- PdCoB (Fmmm, orthorhombic): DFT-LDA calculated band gap 0.0 eV
- TaMoS₄ (P6̄m2, hexagonal), +3% biaxial strain in the (0001) plane, other dimensions held: DFT-LDA calculated band gap 0.0 eV
- Sn₂NBr, nanosheet, +1.6% uniaxial strain in its plane, at right angles to a shortest lattice vector, other dimensions held: HSE06@PBE calculated band gap 1.1 eV
- Ti₂NBr (P6̄m2, hexagonal), +2% biaxial strain in the (0001) plane: GGA-PBE calculated band gap 0.0 eV
- InGa₂N₃ (P3m1, trigonal), +1.2% uniaxial strain along [1-100]: HSE06@PBE calculated band gap 1.5 eV
- TiW3O8 (P2/m): HSE06 hybrid DFT calculated band gap 0.0 eV
- GaAlN2 (P3m1), +2% biaxial strain in the (0001) plane, other dimensions held: HSE06@PBE calculated band gap 3.8 eV
- In₇P₄As₃ (Cm, monoclinic), +2.4% biaxial strain in the (001) plane, other dimensions held: GGA-PBEsol calculated band gap 0.0 eV
- h-boron nitride: GGA-PBE calculated band gap 3.5 eV; vs observed: band gap = 6.0 eV (hexagonal, direct)
- TaVMoSi₆ (P2, monoclinic), at 6 GPa: r2SCAN meta-GGA calculated band gap 0.0 eV
- Ba3SrTa2O9 (P-3m1), -1% biaxial strain in the (11-20) plane: GGA-PBEsol calculated band gap 3.3 eV
- Mg₂AsI (P3m1, trigonal), -2.25% biaxial strain in the (10-10) plane: GW (G₀W₀@PBE) calculated band gap 2.4 eV
- SnSiC₂ (P6₃mc, hexagonal): HSE06@PBE calculated band gap 2.4 eV
- YInB₂N₄ (P2/m, monoclinic): HSE06@PBE calculated band gap 3.2 eV
- BaSrNBr (R3m, rhombohedral), +2.4% uniaxial strain along [0001], other dimensions held: GGA-PBE calculated band gap 1.6 eV
- Sc2AsPO8 (I-4m2), +3% uniaxial strain along [100], other dimensions held: r2SCAN meta-GGA calculated band gap 4.3 eV